Computed values

Calculations on a neutral O vacancy (next to 1 Ge and 2 Sn) in Sn2GeSiO8 (Cmmm) (24-atom cell) with GGA-PBEsol yield a mean radial displacement of the defect's first coordination shell (positive outward) of -0.112 angstrom and a greatest distance moved by any host atom of 0.193 angstrom.
With GGA-PBEsol, we obtain for the point defect Bi_Ni⁰ (next to 3 Au, 3 Bi, 2 In and 3 Ni) in trigonal AuBiInNi₂ (P3m1) (30-atom supercell) a mean radial displacement of the defect's first coordination shell (positive outward) of 0.167 angstrom and a greatest distance moved by any host atom of 0.424 angstrom.
Calculations on a neutral Ga vacancy (next to 1 Ga and 3 Se) in Ga2SeS (P-6m2) (32-atom cell) with PBE+D3(BJ) yield a mean radial displacement of the defect's first coordination shell (positive outward) of -0.554 angstrom and a greatest distance moved by any host atom of 1.200 angstrom.
Calculations on a neutral N vacancy in HfN (P63/mmc) (under -3% of biaxial strain in the (0001) plane, 36-atom cell) with GGA-PBE yield a mean radial displacement of the defect's first coordination shell (positive outward) of 0.019 angstrom and a greatest distance moved by any host atom of 0.031 angstrom.
With DFT-LDA, we obtain for the point defect Si_C⁰ in trigonal CGe₂Si₃ (P3m1) (24-atom supercell) a mean radial displacement of the defect's first coordination shell (positive outward) of 0.345 angstrom and a greatest distance moved by any host atom of 0.345 angstrom.
Calculations on the point defect V_Mo⁰ (next to 3 Se and 3 Te) in trigonal MoSe₃TeW (P3m1) (36-atom supercell) with r2SCAN+D3(BJ) yield a mean radial displacement of the defect's first coordination shell (positive outward) of -0.029 angstrom and a greatest distance moved by any host atom of 0.180 angstrom.
Calculations on the point defect Pt_Fe⁰ (site 3 of 6) in monoclinic CoFe₉Pt₂ (P2/m) (24-atom supercell) with r²SCAN (remark: doubtful: a label or description may not fit the structure that was computed) yield a mean radial displacement of the defect's first coordination shell (positive outward) of 0.033 angstrom.
Calculations on the point defect Al_Ga⁰ in trigonal AlGaN₂ (P3m1) (36-atom supercell) with GGA-PBE yield a mean radial displacement of the defect's first coordination shell (positive outward) of -0.053 angstrom and a greatest distance moved by any host atom of 0.060 angstrom.
Calculations on the point defect V_Te⁰ (site 1 of 3) in trigonal Cd₂Se₃Te₃Zn₄ (P3m1) (36-atom supercell) with GGA-PBEsol yield a mean radial displacement of the defect's first coordination shell (positive outward) of -0.431 angstrom and a greatest distance moved by any host atom of 0.861 angstrom.
Calculations on a neutral In-on-Sb antisite (next to 3 Ga and 1 In) in GaInAsSb (P3m1) (36-atom cell) with GGA-PBE yield a mean radial displacement of the defect's first coordination shell (positive outward) of -0.038 angstrom and a greatest distance moved by any host atom of 0.053 angstrom.
With r²SCAN, we obtain for the point defect V_Cl⁰ in fluorite-type Cl₂Sr (24-atom supercell) a mean radial displacement of the defect's first coordination shell (positive outward) of -0.015 angstrom and a greatest distance moved by any host atom of 0.039 angstrom.
Calculations on the point defect V_Sr⁰ in tetragonal AsHSr₂ (P4/mmm) (32-atom supercell) with GGA-PBEsol yield a mean radial displacement of the defect's first coordination shell (positive outward) of 0.168 angstrom and a greatest distance moved by any host atom of 0.302 angstrom.
With r²SCAN, we obtain for the point defect V_Lu⁰ in cubic H₂Lu (24-atom supercell) a mean radial displacement of the defect's first coordination shell (positive outward) of 0.180 angstrom and a greatest distance moved by any host atom of 0.180 angstrom.
With GGA-PBEsol, we obtain for a neutral Zr-on-Pb antisite (5-fold site) in Pb3ZrTi2O9 (Cm) (30-atom cell) a mean radial displacement of the defect's first coordination shell (positive outward) of -0.164 angstrom and a greatest distance moved by any host atom of 0.626 angstrom.
With GGA-PBEsol, we obtain for the point defect V_O⁰ (site 1 of 4) in monoclinic Ba₃HfO₉Zr₂ (P2/m) (30-atom supercell) a mean radial displacement of the defect's first coordination shell (positive outward) of 0.022 angstrom and a greatest distance moved by any host atom of 0.056 angstrom.
Calculations on the point defect V_S⁰ (site 3 of 7) in trigonal Nb₃S₇SeW (P3m1) (36-atom supercell) with PBE+D3(BJ) yield a mean radial displacement of the defect's first coordination shell (positive outward) of 0.183 angstrom and a greatest distance moved by any host atom of 0.446 angstrom.
Calculations on the point defect V_In⁰ in orthorhombic InN₂Sc (Pmmn) (32-atom supercell) with r²SCAN yield a mean radial displacement of the defect's first coordination shell (positive outward) of 0.101 angstrom and a greatest distance moved by any host atom of 0.114 angstrom.
Calculations on a neutral Sr vacancy (14-fold site) in Sr3Zr3Mg2 (P-4m2) (32-atom cell) with GGA-PBE yield a mean radial displacement of the defect's first coordination shell (positive outward) of -0.043 angstrom and a greatest distance moved by any host atom of 0.501 angstrom.
With GGA-PBEsol, we obtain for the point defect V_Zn⁰ (site 5 of 5) in monoclinic MgO₆Zn₅ (Cm) (36-atom supercell) a mean radial displacement of the defect's first coordination shell (positive outward) of 0.213 angstrom and a greatest distance moved by any host atom of 0.301 angstrom.
Calculations on the point defect V_Zr⁰ (next to 4 C and 2 N) in tetragonal CN₂Zr₃ (I4/mmm) (30-atom supercell) with GGA-PBE yield a mean radial displacement of the defect's first coordination shell (positive outward) of 0.079 angstrom and a greatest distance moved by any host atom of 0.119 angstrom.
With GGA-PBEsol, we obtain for the point defect V_Si⁰ (site 2 of 4) in orthorhombic HfSi₄Ti (Amm2) (30-atom supercell) a mean radial displacement of the defect's first coordination shell (positive outward) of -0.044 angstrom and a greatest distance moved by any host atom of 0.260 angstrom.
With GGA-PBEsol, we obtain for the point defect V_Si⁰ (site 3 of 4) in triclinic Si (P-1) (32-atom supercell) a mean radial displacement of the defect's first coordination shell (positive outward) of -0.381 angstrom and a greatest distance moved by any host atom of 0.612 angstrom.
With r²SCAN, we obtain for a neutral Si vacancy (next to 4 C) in GeSi3C3Sn (P3m1) (32-atom cell) a mean radial displacement of the defect's first coordination shell (positive outward) of 0.235 angstrom and a greatest distance moved by any host atom of 0.304 angstrom.
Calculations on the point defect V_S⁰ in monoclinic Hg₂O₄S (P2/c) (28-atom supercell) with r2SCAN+D3(BJ) yield a mean radial displacement of the defect's first coordination shell (positive outward) of -0.630 angstrom and a greatest distance moved by any host atom of 1.444 angstrom.
Calculations on the point defect Al_Ga⁰ (site 1 of 2) in monoclinic Al₂GaN₃ (Cm) (36-atom supercell) with GGA-PBE yield a mean radial displacement of the defect's first coordination shell (positive outward) of -0.054 angstrom and a greatest distance moved by any host atom of 0.062 angstrom.
With GGA-PBEsol, we obtain for a neutral N vacancy (site 5 of 8) in GeSi2N4 (Pm) (28-atom cell) a mean radial displacement of the defect's first coordination shell (positive outward) of -0.068 angstrom and a greatest distance moved by any host atom of 0.212 angstrom.
Calculations on the point defect V_Ga⁰ (site 2 of 6) in triclinic AlAs₆Ga₆Sb (P1) (28-atom supercell) with GGA-PBEsol yield a mean radial displacement of the defect's first coordination shell (positive outward) of -0.282 angstrom and a greatest distance moved by any host atom of 0.331 angstrom.
Calculations on the point defect V_Zr⁰ in rhombohedral CNZr₃ (R3c) (30-atom supercell) with GGA-PBE yield a mean radial displacement of the defect's first coordination shell (positive outward) of 0.158 angstrom and a greatest distance moved by any host atom of 0.250 angstrom.
Calculations on the point defect Se_Pd⁰ in trigonal PdSe (P-3m1) (36-atom supercell) with r²SCAN yield a mean radial displacement of the defect's first coordination shell (positive outward) of 0.061 angstrom and a greatest distance moved by any host atom of 0.094 angstrom.
Calculations on a neutral C vacancy (next to 6 Ta) in HfTaAlC (P-3m1) (32-atom cell) with r²SCAN yield a mean radial displacement of the defect's first coordination shell (positive outward) of -0.007 angstrom and a greatest distance moved by any host atom of 0.027 angstrom.
With DFT-LDA, we obtain for the point defect V_Ge⁰ (site 2 of 3) in rhombohedral Ge₇Si (R3) (32-atom supercell) a mean radial displacement of the defect's first coordination shell (positive outward) of -0.421 angstrom and a greatest distance moved by any host atom of 0.964 angstrom.
With r²SCAN, we obtain for the point defect Zn_Hf⁰ in C15 HfZn₂ (24-atom supercell) a mean radial displacement of the defect's first coordination shell (positive outward) of 0.003 angstrom and a greatest distance moved by any host atom of 0.129 angstrom.